With LAK ΔSCF on r2SCAN geometries, we obtain for an O atom (of a hydroxyl; neighbours Zn at 2.05 Å (which has 4 O), Ga at 2.06 Å (5 O), In at 2.59 Å (6 O); H at 0.976 Å; 0.98 Å from the defect) at interstitial H (charge +1; as a hydroxyl; nearest metals Ga at 2.4 Å, Zn at 2.5 Å, Zn at 2.6 Å, In at 2.9 Å and Zn at 2.9 Å) in a-InGaZnO₄ obtained at a quenching rate of 270 K ps⁻¹ (remark: a learned potential made the glass; includes a lasting rearrangement of the glass; without the cell's charged background, about 0.2 eV higher per unit of positive charge) an oxygen 1s core-level binding energy minus its mean value in the film without defects of 1.91 eV.